DFT results

monoclinic Pb2ZnMg2 in No. 13 by rev-vdW-DF2 => near-Fermi-level density of states (DOS, window half-width ≈ 0.2 eV) 0.420 states/eV per atom
hexagonal ordered Hg3P0.5As0.5 in No. 187 by r²SCAN => near-Fermi-level density of states (DOS, window half-width ≈ 0.2 eV) 0.394 states/eV per atom
tetragonal WRuO5 in No. 107, using the SnWO5 cell parameters by LDA => near-Fermi-level density of states (DOS, window half-width ≈ 0.2 eV) 0.419 states/eV per atom, electron spin polarization in an energy window around EF -29.59 %, largest local magnetic moment (spin contribution) 2.013 μ_B
rock-salt LaAs, uniaxial ε_[110] = +1.5%, ε⊥ = 0 by PBEsol (remark: doubtful) => near-Fermi-level density of states (DOS, window half-width ≈ 0.2 eV) 0.112 states/eV per atom
orthorhombic GaPt2Sb in No. 31, ε_biax = +2.4% in the (001) plane by WC => near-Fermi-level density of states (DOS, window half-width ≈ 0.2 eV) 0.289 states/eV per atom, elastic strain energy 10.43 meV atom⁻¹, mean in-plane stress (negative in compression) 3.704 GPa
HfTiN in Cmmm, +1.2% uniaxial strain along [010] by PBE => near-Fermi-level density of states (DOS, window half-width ≈ 0.2 eV) 0.474 states/eV per atom, elastic strain energy 2.209 meV atom⁻¹, longitudinal stress in uniaxial tension (+) or compression (−) 3.957 GPa
trigonal GaBNAs in No. 156 by r2SCAN+rVV10 => near-Fermi-level density of states (DOS, window half-width ≈ 0.2 eV) 0.206 states/eV per atom, average Fermi velocity 10.41 10⁵ m/s
B2 MgLa in No. 221 by PBE => near-Fermi-level density of states (DOS, window half-width ≈ 0.2 eV) 1.051 states/eV per atom, average Fermi velocity 3.431 10⁵ m/s, VRH shear modulus G 20.34 GPa, E_VRH 51.01 GPa, C11 46.08 GPa, C12 28.85 GPa